Computed values

According to ωB97M-V/SMD//B3LYP-D4, the second transition state in the aqueous cleavage of the Si-P bond of Si(OH)3-PH2 (a cluster model of phosphorus-doped silicon) by HF2⁻ (3 further explicit waters, etchant at 1 mol/L, associative path; at this point: Si-P breaks) has a Wiberg bond index (WBI) for the Si-P bond to the departing group of 0.31, an IAO charge on the central Si atom of 1.87 e and a partial charge on the leaving phosphorus from intrinsic atomic orbital analysis of -0.55 e.